Simulation summary

We ran r2SCAN with spin–orbit coupling on Sc₄Ir₇Ge₆ in Im3̄m, #229 (r2SCAN-relaxed structure) and found that its mean Fermi velocity is 3.06 ×10⁵ m/s.